Crystal	Symmetry	Functional	Remark	net spin moment [Bohr magnetons per atom]
AcMgSi	I4/mmm	DFT (r2SCAN)	-	0.00
Na2Al2Si3O10	P-1	DFT (r2SCAN)	-	0.00
BaEuO2	P4/nmm	DFT (r2SCAN)	the magnetic order is undecided	0.00
Ca3Ga3TaSi2O14	P321	DFT (r2SCAN)	-	0.00
AgGeCl3	R3	r²SCAN+rVV10	-	0.00
ZrSb	Cmcm	DFT (r2SCAN)	the magnetic order is undecided	0.06
CsLiCl2	P4/nmm	r²SCAN+rVV10	-	0.00
GdPtGe	Pnma	DFT (r2SCAN)	-	0.00
ZrMnAs	P-62m	DFT (r2SCAN)	-	0.00
Cs4Au7Sn2	R-3m	DFT (PBE)	-	0.00
Sr3H4(BH4)2	C2/m	DFT (r2SCAN)	-	0.00
GaAlSb2	P-4m2	r²SCAN+rVV10	-	0.00
Al2CO	I-42d	HSE06+D3	-	0.00
RbPt	P63/mmc	DFT (PBE)	-	0.00
Ta2Ir3B5	Imm2	DFT (r2SCAN)	-	0.00
K2MoO4	P21/c	DFT (r2SCAN)	-	0.00
ScGeO2N	C2/m	hybrid DFT (HSE06)	-	0.00
LiBaIr	P63/mmc	DFT (PBE)	-	0.00
ScSeI	Pmmn	rev-vdW-DF2	-	0.00
KBBr4	P4/nbm	DFT (r2SCAN)	-	0.00
CsNi2S4	R-3m	DFT (PBE)	-	0.00
VRe2Si2	P4/mbm	DFT (r2SCAN)	-	0.00
CoRhO2(OH)2	Pm	r²SCAN+rVV10	-	0.00
LiBaPt	P63/mmc	DFT (PBE)	-	0.00